{"compound": "hydroxyl-covered wurtzite-type ZnO(0001) bearing 5.6 bridge-bonded OH groups per square nanometer", "system": "surface Zn atom (bonded to 3 O, and to O of the adsorbate; 1.2 Å below the adsorbate-free surface's top heavy atom) beside reacted EtOH (split into C2H5O (on Zn) and H (on O)), adsorbate coverage of 0.92 per nm²", "method": "r2SCAN ΔSCF on r2SCAN+rVV10 geometries", "remark": "the slab has an unscreened polarization field; the slab's own field lowers the top's lines by roughly 0.2 eV against the substrate's; its calibration, in a metal, may not carry over; other products may be lower", "core-level Zn 2p3/2 binding energy (from the vacuum level of the adsorbate-free surface, calibrated to one measured line) [eV]": 1024.17}